Calculated properties

When orthorhombic LaFe$_2$SiN (Cmcm) is calculated with DFT-r2SCAN, the per-atom electron population of the occupied La(5d) states is 2.0, the occupied La 5d band center relative to the Fermi level is -3.10 eV, the per-atom electron population of the occupied La(4f) states is 0.2, the occupied La 4f band center relative to the Fermi level is -2.22 eV, the per-atom electron population of the occupied Fe(3d) states is 6.6 and the occupied Fe 3d band center relative to the Fermi level is -2.97 eV.

When rhombohedral Cs$_3$Y$_3$NpSe$_8$ (R$\bar{3}$m) is calculated with r2SCAN+rVV10, the energy above the ground-state hull is 1 meV per atom, the cohesion energy is 4.76 eV/atom, the density is 5.01 g/cm³ and the formation energy per atom including spin-orbit coupling is -1.962 eV/atom.